{"compound": "threefold-coordinated N adjacent to Nb in 6 nm HfO2 on 3.5 nm SiO2", "method": "VASP (PBEsol, Makov-Payne)", "memory window width [V]": 2.07}